DFT results

| Crystal | Space group | Method | Result |
|---|---|---|---|
| NbSe2ICl | P-1 | r2SCAN+rVV10 | barycentre of the filled part of the Cl 3p band referenced to the valence band edge Ev -3.73 eV |
| ZnNdCsSe3 | Cmcm | r2SCAN+rVV10 | barycentre of the filled part of the Se 4p band referenced to the valence band edge Ev -1.60 eV |
| AgCa2SbSe4 | P2/m | r2SCAN+rVV10 | barycentre of the filled part of the Se 4p band referenced to the valence band edge Ev -2.47 eV |
| CsRb2LaBr6 | P21/c | r2SCAN+rVV10 | barycentre of the filled part of the La 4f band referenced to the valence band edge Ev -0.46 eV; Br 4p electron count per atom (filled states) 5.6; barycentre of the filled part of the Br 4p band referenced to the valence band edge Ev -0.76 eV |
| ScCuBaS3 | Cmcm | r2SCAN meta-GGA | barycentre of the filled part of the S 3p band referenced to the valence band edge Ev -3.13 eV |
| Pu3K4SbTe8 | R-3m | r2SCAN+rVV10 | barycentre of the filled part of the Sb 5s band referenced to the valence band edge Ev -8.43 eV; Sb 5p electron count per atom (filled states) 2.5; Te 5s electron count per atom (filled states) 1.7; barycentre of the filled part of the Te 5s band referenced to the valence band edge Ev -10.32 eV; Te 5p electron count per atom (filled states) 4.6; barycentre of the filled part of the Te 5p band referenced to the valence band edge Ev -1.82 eV |
| Rb3GaBi2 | Ibam | r2SCAN+rVV10 | barycentre of the filled part of the Bi 6s band referenced to the valence band edge Ev -9.97 eV; Bi 6p electron count per atom (filled states) 4.1; barycentre of the filled part of the Bi 6p band referenced to the valence band edge Ev -1.11 eV |
| ZnIn2CrCl6 | Cm | r2SCAN+U+rVV10 | barycentre of the filled part of the Cr 3d band referenced to the valence band edge Ev -1.70 eV; Cl 3p electron count per atom (filled states) 5.5; barycentre of the filled part of the Cl 3p band referenced to the valence band edge Ev -3.43 eV |
| PuLi2Cs2S4 | C2/m | r2SCAN+rVV10 | barycentre of the filled part of the S 3p band referenced to the valence band edge Ev -1.64 eV |
| EuIBr | Pnma | r2SCAN+rVV10 | barycentre of the filled part of the Br 4p band referenced to the valence band edge Ev -4.53 eV |
| V2NpLi3Se6 | P-1 | r2SCAN meta-GGA | barycentre of the filled part of the Se 4p band referenced to the valence band edge Ev -2.84 eV |
| AmKCs2Cl6 | Fm-3m | r2SCAN+rVV10 | barycentre of the filled part of the Am 5f band referenced to the valence band edge Ev -0.63 eV; Cl 3p electron count per atom (filled states) 5.6; barycentre of the filled part of the Cl 3p band referenced to the valence band edge Ev -2.63 eV |